DFT results

* Ga3Sb2As in I-4m2, #119: LDA mean atomic volume 26 Å^3/atom
* wurtzite AlP in P63mc: PBE E_form -0.6 eV atom⁻¹; vs experiment: AlP (zincblende, F-43m): formation enthalpy -164.4 kJ/mol (298.15 K)
* Cr2PSb in P-6m2, #187, at the lattice parameters of Cr2PAs: LDA density of electronic states g(E) within roughly 0.2 eV on either side of the Fermi level 0.613 states/eV per atom, mean magnitude of the group velocity on the Fermi surface 2.742 10⁵ m/s, spin polarisation near the Fermi level 35.56 %, maximum atom-resolved spin moment 2.072 μB
* In8Te2Se3S3 in P3m1: optB88-vdW (remark: doubtful: it includes the strain energy of another functional's geometry) E_form -0.5 eV atom⁻¹